Simulation summary

* reaction Ni(tmeda)Cl* + AlH3Cl* → NiH(tmeda)Cl* + AlH2Cl* on Al/Ni-terminated NiAl(110), tmeda: tetramethylethylenediamine: harmonic transition-state theory on r2SCAN+rVV10//rev-vdW-DF2 (remark: the same calculation in rev-vdW-DF2 missed its lab check on barriers; the path may rise further; only an estimate, as no saddle converged; further bonds break past the saddle) 200 °C forward rate constant per site at unit coverages, log10(k/s⁻¹) -12.3, 300 °C forward rate constant per site at unit coverages, log10(k/s⁻¹) -7.8, 400 °C forward rate constant per site at unit coverages, log10(k/s⁻¹) -4.6, log10 of the reverse rate coefficient in s⁻¹ per surface site at 300 °C, for unit coverages of the reacting species -9.9
* the reaction PFO* → PF* + O* on Rh(111): rev-vdW-DF2 (remark: not checked against measurements) reaction energy with each species adsorbed separately 0.05 eV
* melt-quenched amorphous InGaZnO4 (quench rate 270 K/ps), Ga atom (bonded to 4 O; 3.13 Å from the defect) at an O vacancy holding one H (charge -1; as H on metal; the missing O was bonded to 1 In, 1 Ga and 2 Zn; nearest metals Ga at 1.9 Å, Zn at 2.1 Å, In at 2.3 Å, Ga at 2.4 Å and Zn at 2.5 Å): r2SCAN (remark: not checked against measurements; a learned potential made the glass; metals trap two of the electrons, and in HSE06 such forms are almost never as stable as charge +1; without the cell's charged background, about 0.2 eV higher per unit of positive charge; with the core hole its sign may differ) Ga 1s binding energy shift in the initial-state approximation, relative to the Ga mean in the pristine film -0.16 eV, initial-state gallium 1s core-electron binding energy minus that of the same atom without the defect 0.07 eV
* pristine TiN(100), O atom (bonded to C and Si, and to Ti of the surface) of intact adsorbed SiMe3(OEt), adsorption density 0.86 nm⁻²: RPBE ΔSCF on r2SCAN+rVV10 geometries (remark: not checked against measurements; the hole is probably overscreened in this small cell) core-level O 1s binding-energy shift (relative to O bonded to C and Si in gaseous SiMe3(OEt), after adding the adsorbate-free surface's work function) -0.75 eV